Calculated properties

RbCsO2Cl in Cm by r²SCAN+D3(BJ) → average DOS within approximately ±0.2 eV of the Fermi level 1.796 states/eV per atom
MoLu2O6 in I-42m by PET-MAD-S 1.6 (machine-learned potential) → c44 38.39 GPa, Poisson's ratio from the Hill-averaged bulk and shear moduli 0.350, longitudinal sound speed in the polycrystalline material 5.110 km/s, polycrystalline transverse sound velocity 2.455 km/s, Debye temperature from elastic constants 345.6 K
Zr11Y in P6/mmm, neutral vacancy on the Zr sublattice (next to 12 Zr), 36-atom simulation cell by DFT (r2SCAN) → average displacement of first-nearest-neighbor atoms away from the defect site -0.216 Å, maximum atomic displacement in the host lattice 2.507 Å
HgSbAs in P3m1 by DFT (r2SCAN) → cell volume per atom 27.4 Å^3/atom
AuLaSi in P-6m2, Y incorporated on the La sublattice, 1 in every 8 substituted by DFT (r2SCAN) → cell parameter a 4.323 Å, lattice parameter c 4.280 Å, ⟨dNN⟩ (dopant site, 12-fold coordination) 3.250 Å, relative change in mean atomic volume -1.303 %
Rh8Ru (100) in I4/mmm, d_slab = 4.0 Å by PET-OMat-S (machine-learned potential) → specific surface energy 2.33 J/m^2
Co2AlSi in Fm-3m, neutral Si-on-Co antisite, 32-atom cell by DFT (r2SCAN) → average displacement of first-nearest-neighbor atoms away from the defect site 0.082 Å, maximum atomic displacement in the host lattice 0.088 Å
Ir2LaGeP in P4/nmm by PET-OMat-S (machine-learned potential) → cell volume per atom 17.9 Å^3/atom
Pb6Se5 (010) in C2/m, d_slab = 6.3 Å by HISS → computed direct band gap 0.247 eV
Mo2S2SeTe in P-6m2, neutral Te-on-S antisite defect (site 1 of 2), 36 atoms per supercell, pure elements as reference by r²SCAN+rVV10 → formation energy E_f 1.07 eV
MoW2S4Te2 in Cm by rev-vdW-DF2 → E_form -0.67 eV/atom
KBr3 (11-20) in R-3m, d_slab = 10.6 Å by DFT-PBEsol → computed direct band gap 1.966 eV
HgB2C8N8 in P-3m1, freestanding sheet, N = 2 layers by mTASK → ionization potential 10.12 eV
BaPd2InGe in P4/nmm by r²SCAN+D3(BJ)-ATM → E_form -0.71 eV/atom
Cd4Zn3Te7 in Imm2, neutral Cd vacancy (site 3 of 4), 28-atom cell by DFT (r2SCAN) → average displacement of first-nearest-neighbor atoms away from the defect site -0.256 Å, maximum atomic displacement in the host lattice 0.262 Å
Bi3ScS6 in R-3 by DFT (r2SCAN) → c13 46.75 GPa, c33 69.87 GPa, c44 19.88 GPa, Poisson's ratio from the Hill-averaged bulk and shear moduli 0.348
MoCs2OCl5 (100) in I4mm, d_slab = 7.2 Å by DFT (LDA) → largest atomic spin magnetic moment 0.782 Bohr magnetons
MoTa4 (0001) in R-3m, d_slab = 4.7 Å by DFT-PBEsol → vacuum work function 3.76 eV
Ga4RhLaSiGe in P4mm by hybrid DFT (HSE06) → incompressibility 97 GPa
alpha-PbO2 in Pbcn, Mg substituting for Pb, 12.5% Mg by SCAN+rVV10 → total magnetization of the cell 2.031 Bohr magnetons, largest atomic spin magnetic moment 0.441 Bohr magnetons
Ag2KSbSe4 (100) in I-42m, d_slab = 17.5 Å by hybrid DFT (HSE06) (remark: doubtful: the cells may differ in a second way, such as a distortion that only some of them made, so their differences needn't come from the stated change) → specific surface energy 0.13 J/m^2
Pb6S5Te (110) in P2/m, d_slab = 11.0 Å by hybrid DFT (HSE06) → EA 3.83 eV
Zn4Pt5Fe in P4/mmm by DFT-PBEsol → polycrystalline transverse sound velocity 2.242 km/s, Debye temperature from elastic constants 311.7 K
BiLa6As3Te2 in P-1 by hybrid DFT (HSE06) → average DOS within approximately ±0.4 eV of the Fermi level 0.317 states/eV per atom
SnAl3Ni4RuLa6 in P-6m2, neutral Ru-on-Al antisite defect, 30-atom simulation cell by vdW-DF-cx (remark: doubtful: the average over energy may be far from the value at the Fermi level itself, and can even change the other way) → average DOS within approximately ±0.4 eV of the Fermi level 0.865 states/eV per atom
ScSbTe3 (010) in Pnma, d_slab = 6.3 Å by BEEF-vdW → EA 4.86 eV
Au5Pd5Sr2 in Pmmm, Ca incorporated on the Sr sublattice (next to 6 Au and 12 Pd), 1 in every 4 substituted by r²SCAN+SOC → average DOS within approximately ±0.4 eV of the Fermi level 0.441 states/eV per atom
Al2Si2P3Br3 in P31m, sheet, 4 layers by DFT (LDA) (remark: doubtful) → EA 4.48 eV
Bi4STe5 in P1, Sn substituting for Bi (site 4 of 4), 1 in 12 by rVV10 (remark: doubtful) → ΔE_sub 0.07 eV
RuCr2V3 (110) in P4/mmm, d_slab = 4.1 Å by DFT-PBEsol → vacuum work function 4.68 eV
GeO2, (001)-oriented slab, ~10 Å thick, outermost O replaced by S by DFT-PBEsol → ionization potential 7.11 eV
Cu2Au3Ge in P4/mmm by hybrid DFT (HSE06) → computed energy gap 0.00 eV